First-principles data

Formula  Symmetry  System  Functional  Remark  Result
Al  Fm-3m  -1% uniaxial strain along [001]  PET-OMAD-S (machine-learned potential)  -  strain energy E_s 0.439 meV atom⁻¹; uniaxial stress σ (positive in tension) -0.852 GPa
CaF2-type PtAl₂  -  biaxial ε_∥ = +3%, (110) plane  r2SCAN  doubtful  strain energy E_s 14.21 meV atom⁻¹
trigonal AlBP₂  P3m1, No. 156  under uniaxial strain of +3% in the [1-100] direction  r2SCAN  -  strain energy E_s 8.084 meV atom⁻¹; uniaxial stress σ (positive in tension) 5.330 GPa
alpha-GeTe  -  biaxial ε_∥ = -2.4%, (0001) plane  PBE  -  strain energy E_s 9.655 meV atom⁻¹; mean in-plane stress σ_∥ (positive = tensile) -2.259 GPa
CuAu-ordered Ga₀.₅Al₀.₅As  P-4m2, No. 115  ε_biax = +2.4% in the (110) plane, all other strains zero  PBEsol  -  strain energy E_s 12.46 meV atom⁻¹; mean in-plane stress σ_∥ (positive = tensile) 3.478 GPa
hcp Mg  P6₃/mmc, No. 194  biaxial ε_∥ = +3%, (0001) plane  PBE  doubtful  strain energy E_s 9.490 meV atom⁻¹
NaSbF6  Fm-3m  +3% uniaxial strain along [111], other dimensions held  LDA  -  strain energy E_s 1.830 meV atom⁻¹; uniaxial stress σ (positive in tension) 0.915 GPa
tetragonal ordered AlP₀.₅Sb₀.₅  P-4m2, No. 115  uniaxially strained by +2.4% along [110], zero transverse strain  LDA  -  strain energy E_s 4.529 meV atom⁻¹; uniaxial stress σ (positive in tension) 2.514 GPa
cubic SrCl₂  -  biaxial ε_∥ = +3%, (001) plane  PBEsol  -  strain energy E_s 9.846 meV atom⁻¹; mean in-plane stress σ_∥ (positive = tensile) 2.271 GPa
body-centered cubic V  -  under uniaxial strain of +1% in the [001] direction  MEAM (force field)  -  strain energy E_s 0.644 meV atom⁻¹; uniaxial stress σ (positive in tension) 1.475 GPa
CuAu-ordered Ga₀.₅Al₀.₅N  -  ε_biax = +1% in the (001) plane, all other strains zero  PET-MAD-S 1.6 (machine-learned potential)  -  strain energy E_s 2.967 meV atom⁻¹; mean in-plane stress σ_∥ (positive = tensile) 4.280 GPa
tetragonal ordered Sc₀.₅In₀.₅N  P4/mmm, No. 123  +1.8% [001]/[110] shear strain  r2SCAN  -  strain energy E_s 1.764 meV atom⁻¹; stress in shear 2.537 GPa
beta-SiC  -  uniaxially strained by +2% along [001], zero transverse strain  Tersoff (force field)  -  strain energy E_s 4.878 meV atom⁻¹; uniaxial stress σ (positive in tension) 7.482 GPa
wurtzite ZnS  -  biaxial ε_∥ = +1.5%, (0001) plane  Stillinger-Weber (force field)  -  strain energy E_s 2.545 meV atom⁻¹; mean in-plane stress σ_∥ (positive = tensile) 1.373 GPa
Au  Fm-3m  +1.5% biaxial strain in the (110) plane  MACE-MPA-0 (machine-learned potential)  -  strain energy E_s 3.075 meV atom⁻¹; mean in-plane stress σ_∥ (positive = tensile) 1.885 GPa
NaCl-type CaTe  -  biaxial ε_∥ = -1%, (001) plane  PBE+D3(BJ)  -  strain energy E_s 2.270 meV atom⁻¹; mean in-plane stress σ_∥ (positive = tensile) -1.160 GPa
orthorhombic ordered Si₀.₅Ge₀.₂₅Sn₀.₂₅  Fmm2, No. 42  under uniaxial strain of -1.5% in the [010] direction  PBE  -  strain energy E_s 1.304 meV atom⁻¹; uniaxial stress σ (positive in tension) -1.065 GPa
β-cristobalite SiO₂  I-42d, No. 122  ε_biax = +2.25% in the (001) plane, all other strains zero  non-SCC DFTB (tight binding)  -  strain energy E_s 2.180 meV atom⁻¹; mean in-plane stress σ_∥ (positive = tensile) 1.085 GPa
bct In  -  under uniaxial strain of +2% in the [100] direction  r2SCAN  doubtful  strain energy E_s -0.422 meV atom⁻¹
trigonal ordered Ge₀.₂₅Si₀.₇₅  P3m1, No. 156  biaxial ε_∥ = -1.6%, (0001) plane  AM05  -  strain energy E_s 7.298 meV atom⁻¹; mean in-plane stress σ_∥ (positive = tensile) -3.600 GPa
AlN  -  biaxial ε_∥ = +2%, (0001) plane  PET-OMAD-S (machine-learned potential)  -  strain energy E_s 10.93 meV atom⁻¹; mean in-plane stress σ_∥ (positive = tensile) 8.040 GPa
cubic Na₂S  -  biaxial ε_∥ = -1%, (001) plane  PET-OMAD-S (machine-learned potential)  -  strain energy E_s 0.825 meV atom⁻¹; mean in-plane stress σ_∥ (positive = tensile) -0.593 GPa
ScGaN2  R-3m  +1% biaxial strain in the (0001) plane, other dimensions held  RPBE  -  strain energy E_s 3.060 meV atom⁻¹; mean in-plane stress σ_∥ (positive = tensile) 4.678 GPa
rock salt PbSe  Fm-3m, No. 225  biaxial ε_∥ = +1.5%, (001) plane  PBEsol  -  strain energy E_s 5.448 meV atom⁻¹; mean in-plane stress σ_∥ (positive = tensile) 2.004 GPa